Task: estimate the RPBE-D3//r2SCAN+rVV10 result for HfCl4 adsorbed on amorphous Al2O3 with 7.2 F per nm² (coverage 0.90 per nm², reacted: split into HfCl3 (on F and O) and Cl (on Al), 1 Hf-Cl bond opened) (remark: not checked against measurements; one small patch, and a learned potential made the glass; the surface is metastable, as it has a lower form; other products may be lower).
Answer: adsorption energy with surface reaction, referenced to the gas-phase molecule (exothermic negative) -1.04 eV

Task: estimate the transition-state theory on optB88-vdW//r2SCAN+rVV10 result for the reaction FC6H4NH2 → C6H5FN* + H* (by N-H scission, opening one of the surface's Si-O bonds) on SiOCH, modeled as methylated amorphous SiO2 with 2.8 Si-CH3 and 1.4 OH per nm² (lateral cell area 1.45 nm², under 10 Pa of gas) (remark: r2SCAN+rVV10 missed its lab check on sticking probabilities; one patch of a glass that a learned potential made; the product can fall back, so it assumes a further step that takes 1 s; the slab may have a lower form).
Answer: log10 of the site-normalised net rate (s⁻¹) at 150 °C, parallel reactions not considered -8.3, log10 of the site-normalised net rate (s⁻¹) at 250 °C, parallel reactions not considered -9.3, log10 of the site-normalised net rate (s⁻¹) at 350 °C, parallel reactions not considered -10.0 and log10 of the site-normalised net rate (s⁻¹) at 450 °C, parallel reactions not considered -10.5

Task: estimate the harmonic transition-state theory on rev-vdW-DF2 result for Al(C2H5)F* decomposition to AlF* + C2H5* on an Al-terminated γ-TiAl(110) slab (remark: this method missed its lab check on barriers).
Answer: log10(k_f/s⁻¹) at 200 °C 7.5, log10(k_f/s⁻¹) at 300 °C 8.4, log10(k_f/s⁻¹) at 400 °C 9.1 and common logarithm of the rate constant of the back reaction in s⁻¹ per site, at 300 °C and unit coverages 12.3

Task: estimate the r2SCAN+rVV10 result for the polar Pca2₁ phase of ZrO2 with 6.25 cat.% Ge (fully relaxed, single Zr30Ge2O64 SQS).
Answer: mass density 5.990 g/cm³ and effective polar vibrational mode frequency 290 cm⁻¹

Task: estimate the LDA result for polar orthorhombic (Pca21) ZrO2 with Be on 3.12% of the cation sites and compensating vacancies on 1.56% of the O sites ((001) film at -2% biaxial strain, one quasi-random Zr31BeO63 cell) (remark: not checked against measurements).
Answer: one third of the trace of the static dielectric tensor at fixed strain 24.0, out-of-plane static dielectric constant at fixed strain 27.5, average ion-clamped dielectric constant ε_∞ 5.41, static k value along the long a-axis at fixed strain 19.9, low-frequency dielectric constant along [010], clamped cell 24.5 and clamped static relative permittivity along the polar axis c 27.5

Task: estimate the HSE06 result for an O vacancy near the interface of amorphous SiO2 on amorphous InGaZnO4 (6.4 Å into the amorphous InGaZnO4 from interface 1, total charge +2, reaction: H in the O vacancy + H on a nearby anion → the vacancy + H2) (remark: one path at one site in one model; the reactants have a lower arrangement; not checked against measurements).
Answer: activation barrier in the forward direction 1.01 eV and reaction energy ΔE_r (E_FS − E_IS) 0.60 eV

Q: What does HSE06 give for As incorporated on the O sublattice in tetragonal barium titanate in P4mm (Wyckoff position 1b, coordinated by 2 Ti at an average distance of 2.05 Å, chemical potentials referenced to the elemental phases (Δμ_i = 0)) (remark: the perfect host is probably unstable at 0 K; an unsure finite-size correction; not checked against measurements)?
A: The defect formation energy at the valence band maximum (q = +5) is -2.24 eV.

Q: What does PBEsol + non-self-consistent spin-orbit coupling on rescaled r2SCAN geometries give for a free-standing 1.16 nm thick (110) film of Ag in Fm-3m (8 atomic layers, 300 K, current along [001]) (remark: not checked against measurements)?
A: The ballistic conductance per unit width is 11.1 G₀/nm, the ballistic conductance normalised to cross-sectional area is 0.748 ×10¹⁵ S/m², the ballistic conductance per unit area normalised by its bulk value is 0.860 and the bulk-normalized conductivity (CRTA, same τ as bulk) is 0.708.

Task: estimate the r2SCAN-D4//PBE0-D3(BJ) result for the gas-phase reaction RuCpI(CO)2 → RuCpI(CO) + CO (remark: this method missed its lab check).
Answer: bond dissociation enthalpy at 298 K 190.8 kJ/mol

Task: estimate the HSE06 result for Nb on Hf's site in HfSiO4 in I41/amd.
Answer: r_min(Nb–O), charge state q = +1 2.04 Å, Nb displacement from the ideal lattice site, charge state +1 0.00 Å, r_min(Nb–O), charge state q = 0 2.12 Å, Nb displacement from the ideal lattice site, charge state 0 0.00 Å, r_min(Nb–O), charge state q = -1 2.11 Å and Nb displacement from the ideal lattice site, charge state -1 0.17 Å

Task: estimate the BEEF-vdW on rescaled rev-vdW-DF2 geometries result for I in place of one Al atom 4.2 Å below the Al/Ni-terminated NiAl(110) surface (remark: the same calculation in rev-vdW-DF2 missed its lab check on pure metals).
Answer: I-for-Al substitutional energy with μ(I) = E(HI, gas) − ½E(H2, gas) and μ(Al) = E(solid Al) per atom 4.69 eV

Task: estimate the CCSD(T)//PBE0-D3(BJ) result for the gas-phase reaction ZnHBr → Zn + HBr (remark: not checked against measurements).
Answer: ΔrH(298 K) 131.3 kJ/mol

Q: What does RPBE//rev-vdW-DF2 give for the elementary step Ti(N(CH3)2)2Cl2* + Al(CH3)3* → Ti(N(CH3)2)2Cl* + Al(CH3)3Cl* over the Al-terminated (110) surface of Al3Ti (remark: only an estimate, as no saddle converged)?
A: The E_a relative to separately adsorbed reactants is 0.36 eV.

Q: What does HSE06-D3(BJ)//r2SCAN+rVV10 give for the etch step H2O2(g) → H2O (near the surface, with no covalent bond to it) + O (on the site's own Si and its neighbour Si), with the surface's Si-Si parted (the first reaction of H2O2 near the Si-Si back bond of (*Si)(*SiH)2Si(OH)) on H-Si(110) surface with each top Si atom singly terminated (1.25 nm² surface cell) (remark: its k-points omit Γ, so the gap may be too wide)?
A: The theoretical initial thin-slab band gap including surface states is 2.51 eV, the highest occupied orbital energy of the initial slab on the absolute vacuum scale is -5.63 eV, the slab conduction band minimum (CBM) including surface states, relative to vacuum, before reaction is -3.12 eV, the theoretical thin-slab energy gap at the reaction saddle point, taking surface states into account is 1.60 eV and the theoretical electronic band gap of the product-adsorbed thin slab, with surface states included is 2.48 eV.

Task: estimate the HISS + transition-state theory with a kT/h prefactor result for V_O near the interface of HfO2/SiO2 on Si0.75Ge0.25(001) pseudomorphically strained to Si (0.3 Å into the Si0.75Ge0.25 from interface 1, the upper (001) face of Si0.75Ge0.25 against SiO2, total charge 0, reaction: among the atoms of Si-Si + HCl, a step that breaks Si-Si and O-H and forms Si-H and Si-H) (remark: one path at one site in one model; a more direct path may be much lower; not checked against measurements).
Answer: common logarithm of the forward rate coefficient in s⁻¹, with zero-point correction, at 125 °C -11.7 and common logarithm of the forward rate coefficient in s⁻¹, with zero-point correction, at 400 °C -1.4

Q: What does RPBE give for Si dangling bond back-bonded to two Si and one O near the SiO2/Si(001) interface (1.2 Å into the Si from interface 1, total charge 0, reaction: Si-H + H2O → Si-OH + H2) (remark: one path at one site in one model; not checked against measurements)?
A: The initial state (IS) energy with the noninteracting neutral passivated defect and H2O gas molecule as the reference is -0.12 eV and the E_TS − [E(neutral passivated site) + E(H2O, gas)] is 1.38 eV.

Q: What does HSE06 give for Co incorporated on the Ga sublattice in GaN (gallium nitride) (using elemental reference phases for the atomic chemical potentials) (remark: a hybrid suits this metal reservoir poorly; not checked against measurements)?
A: The defect formation energy at mid-gap is 1.92 eV, the most stable charge state with the Fermi level at midgap is -1 e, the defect formation energy at the valence band maximum (q = +1) is 1.96 eV, the defect formation energy at the valence band maximum (q = 0) is 2.06 eV and the defect formation energy at the valence band maximum (q = -1) is 3.53 eV.

Task: estimate the r2SCAN+rVV10 + spin-orbit coupling result for an adatom of H on free-standing monolayer 1T-HfSe2 (remark: a shallow level, mostly set by the cell's size; depends on the cell's size; one charge is never the lowest in HSE06 (negative U); such values missed their lab check).
Answer: donor level (1+/0) above E_v 0.57 eV, donor level (1+/0) below E_c 0.22 eV and ε(+1/0) vs. vacuum -5.15 eV

Task: estimate the HSE06 result for Nb2CS2 in R-3m (cell and coordinates from the r²SCAN meta-GGA) (remark: without dispersion, so weakly bound layers or chains may lie too far apart).
Answer: ballistic conductance per unit area across the (0001) plane 0.108 ×10¹⁵ S/m², ballistic conductance per unit area across the (10-10) plane 0.485 ×10¹⁵ S/m², ballistic conductance per unit area across the (11-20) plane 0.490 ×10¹⁵ S/m² and ballistic conductance per unit area across the (10-11) plane 0.483 ×10¹⁵ S/m²

Q: What does LAK + Landauer transport give for the asymmetric 41.0° grain boundary (1 -11 7)/(3 -3 1) (Σ57) in fluorite CoSi2 (remark: the same calculation in r2SCAN missed its lab check on pure metals' clean boundaries; a form of nearly equal energy has another resistance)?
A: The RA product is 2.45 fΩ m², the average reflection probability R for electrons incident from the (1 -11 7) grain is 66.0 %, the average reflection probability R for electrons incident from the (3 -3 1) grain is 66.3 % and the ballistic Landauer conductance per unit area is 0.2697 ×10¹⁵ S/m².

Q: What does PW6B95-D3(BJ)//ωB97X-D3(BJ) give for the product complex of the gas-phase reaction WCl5 + Si(OCH3)(OSiH3)3 → W(OSi(OSiH3)3)Cl4 + CH3Cl (doublet; second reactant: a molecular model of a methoxy group; surface modeled: silica) (remark: not checked against measurements; strong spin-orbit coupling is left out)?
A: The H_rel (298 K, separated reactants as zero) is -115.1 kJ/mol.

Task: estimate the r2SCAN+rVV10 result for a free-standing (011) film of 5 cation layers cut from non-polar orthorhombic (Pbcn) ZrO2 (indexed on a 5.0 × 5.6 × 5.2 Å cell, bare) (remark: not checked against measurements; the Pbcn crystal isn't quite a minimum; it may have no barrier to the lower form; only metastable).
Answer: average bond length d_avg in cation layer 1 from the surface (mean of both sides of the slab) 2.010 Å, average bond length d_avg in cation layer 2 from the surface (mean of both sides of the slab) 2.080 Å and average bond length d_avg in cation layer 3 from the surface (mean of both sides of the slab) 2.091 Å

Task: estimate the transition-state theory on rev-vdW-DF2//r2SCAN+rVV10 result for TiCl4 adsorbed on a full inhibitor layer of acetylacetone (enol) (bound by Hacac + NH2* → C5H7O2* + NH3; 3.4 per nm²), less one molecule per cell, on amorphous Si3N4 with 4.3 NH2 and 4.3 NH per nm² (1.16 nm² cell) (remark: not checked against measurements; one patch of a glass that a learned potential made; the slab has a lower form; with estimated vibrations).
Answer: molecular desorption activation energy from the local Arrhenius slope at 250 °C 0.91 eV, log10 of the molecular desorption rate constant in s⁻¹ at 150 °C 7.4, log10 of the molecular desorption rate constant in s⁻¹ at 250 °C 9.5 and log10 of the molecular desorption rate constant in s⁻¹ at 350 °C 10.9

Q: What does r2SCAN on r2SCAN+rVV10 geometries give for a surface Ir atom (bonded to 9 Ir, and to C of the adsorbate; 0.2 Å above the adsorbate-free surface's top heavy atom; one of 2 alike) beside intact adsorbed W(CO)6 on adsorbate-free Ir (111) facet (adsorbed at an areal density of 0.98/nm²) (remark: at best metastable, as a reacted form is lower)?
A: The Bader atomic charge q(Ir) in the electronic ground state is -0.06 e and the Bader atomic charge q(Ir) in the core-hole final state, hole charge counted is -0.20 e.

Q: What does ωB97X-D3(BJ) give for the transition state (TS) of MoOF4(g) + HOSiH2OSiH2OH(g) → MoO(OSiH2OSiH2OH)F3(g) + HF(g) (singlet path; second reactant: a molecular model of a pair of neighbouring silanols; surface modeled: silica)?
A: The unsigned imaginary frequency ν_i is 728 cm⁻¹ and the Hirshfeld fragment charge (first reactant) is -0.02 e.

Q: What does HSE06 on r2SCAN geometries (VASP) give for Ga on Si's site at the double Shockley stacking fault (6,2) on (0001) in SiC in P63mc (4H polytype, Zhdanov numbers counted towards the Si face, charge -1) (remark: not checked against measurements; uncertain by about 0.01 eV from the potential step across the fault)?
A: The segregation energy (on the site nearest the fault plane, negative if bound, from the bulk's hexagonal site, from the side of the polar fault on which the guest's energy is lower) is 0.215 eV and the segregation energy (on the lowest site near the fault, negative if bound, from the bulk's hexagonal site, from the side of the polar fault on which the guest's energy is lower) is 0.077 eV.

Task: estimate the rev-vdW-DF2 result for NH3 on the Ni/Si-terminated (111) surface of NiSi.
Answer: smallest bond length between N of the adsorbate and Si of the surface 1.97 Å and d(N–H) in the adsorbate 1.03 Å

Task: estimate the r2SCAN + T-matrix and Boltzmann transport result for B incorporated on the Si sublattice in zincblende Ge0.5Si0.5 (ordered cell, defect charge -1, defect density 1e20 cm⁻³, scattering by free carriers not included) (remark: this method missed its lab check on dopants that give free carriers; the real, disordered material conducts heat much less well).
Answer: ⟨τ_ph-def⁻¹⟩ at 0.5 THz (IFC perturbation only) 0.00044 ns⁻¹, ⟨τ_ph-def⁻¹⟩ at 1 THz (IFC perturbation only) 0.0094 ns⁻¹, ⟨τ_ph-def⁻¹⟩ at 1.5 THz (IFC perturbation only) 0.071 ns⁻¹, ⟨τ_ph-def⁻¹⟩ at 2 THz (IFC perturbation only) 0.42 ns⁻¹, ⟨τ_ph-def⁻¹⟩ at 3 THz (IFC perturbation only) 11 ns⁻¹ and ⟨τ_ph-def⁻¹⟩ at 4 THz (IFC perturbation only) 29 ns⁻¹

Q: What does optB88-vdW//rev-vdW-DF2 give for CH3Cl_ads on molybdenum (111) (remark: the same calculation in rev-vdW-DF2 missed its lab check on binding energies)?
A: The Gibbs adsorption energy within the harmonic approximation at 200 °C and 10 Pa is 0.41 eV, the Gibbs adsorption energy within the harmonic approximation at 300 °C and 10 Pa is 0.62 eV and the Gibbs adsorption energy within the harmonic approximation at 400 °C and 10 Pa is 0.82 eV.

Task: estimate the r2SCAN+rVV10 result for the reaction Si-O + HF → Si-F + H-O of one molecule with one Si-O bond in amorphous silicon oxycarbide with 9% C and no H (modelled as Si42C10O64) (at one 1.63 Å bond picked as typical, with the attacked Si bonded to 4 O, and the leaving O to 2 Si at an angle of 134° to the bond, in the product) (remark: the glass is a bond-switching model; the attacked bond doesn't fully break).
Answer: Si(attacked)–O(leaving) distance 2.06 Å, Si–F_mol distance at the attacked Si 1.63 Å, internuclear distance r from the transferred H to the F of the attacking molecule 2.44 Å and distance between the leaving-group oxygen and the transferring hydrogen 0.98 Å

Q: What does ωB97M-V//ωB97X-D3(BJ) give for loss of CO⁺ from gaseous Pd(CO)4⁺ to leave neutral Pd(CO)3 (remark: not checked against measurements)?
A: The energy of dissociation at 0 K is 6.61 eV.

Task: estimate the HSE06 on r2SCAN geometries result for an O atom (bonded to 2 In, 1 Ga and 1 Zn; 3.70 Å from the defect) at interstitial H (charge +1; as a hydroxyl; nearest metals Ga at 2.3 Å, Ga at 2.7 Å, Zn at 2.7 Å, In at 2.8 Å and Zn at 3.0 Å) in amorphous InGaZnO4 generated with a cooling rate of 270 K/ps (remark: such values missed their lab check; a learned potential made the glass).
Answer: C_Q(¹⁷O) -1.58 MHz